[r2SCAN] Sc2VFe3 (P6_3/mmc, No. 194): magnitude of the V quadrupole coupling constant = 7.04 MHz, highest NQR transition frequency for V = 1.51 MHz, electric field gradient Vzz at Fe = -4.94 ×10²¹ V/m², ηQ(Fe) = 0.37
[r2SCAN shifted to the HSE06 gap] Zn4TeSe2S (I-42m, No. 121): refractive index n (λ → ∞) = 2.50, high-frequency relative permittivity = 6.27, refractive index n (λ = 589 nm) = 2.68, Δn (long-wavelength limit) = 0.003, optical anisotropy Δn (589 nm) = 0.015, lowest photon energy with direct absorption coefficient α_dir ≥ 1 μm⁻¹ = 2.50 eV
[r2SCAN] Fe4Co3 (C2/m, No. 12): plasma frequency ωp = 6.74 eV, RMS Fermi velocity = 7.15 ×10⁵ m/s, ρλ = 9.47 ×10⁻¹⁶ Ω m², ωp,min = 6.66 eV, maximum Drude plasma frequency = 6.83 eV, electrical resistivity times electron mean free path (ρ·λ) for transport along the best axis = 9.13 ×10⁻¹⁶ Ω m²
[r2SCAN] Pt5Bi2 (C2/c): ⟨q_Bader⟩(Pt) = -0.35 e, ⟨q_Bader⟩(Bi) = 0.86 e
[r2SCAN+rVV10] CsCePdS3 (P2_1/m, No. 11): plasma frequency ωp = 1.38 eV, RMS Fermi velocity = 3.02 ×10⁵ m/s, ρλ = 78.2 ×10⁻¹⁶ Ω m², ωp,min = 0.10 eV, maximum Drude plasma frequency = 2.35 eV, electrical resistivity times electron mean free path (ρ·λ) for transport along the best axis = 26.9 ×10⁻¹⁶ Ω m²
[r2SCAN] Zr3PtC (Cmcm, No. 63): ε2^inter(0.5 eV) = 63, ε2^inter(0.75 eV) = 50, ε2^inter(1 eV) = 34, ε2^inter(1.25 eV) = 32, ε2^inter(1.5 eV) = 27, ε2^inter(2 eV) = 19
[r2SCAN shifted to the HSE06 gap] LiBiSeS (R3m): refractive index perpendicular to the c axis at 589 nm = 3.83, index of refraction for c-polarized light (589 nm) = 3.59
[r2SCAN] La2Rh3IrP4 (P-4m2, No. 115): avg. Bader vol. (La) = 19.3 Å^3, avg. Bader vol. (Rh) = 16.5 Å^3, avg. Bader vol. (Ir) = 19.3 Å^3, avg. Bader vol. (P) = 15.4 Å^3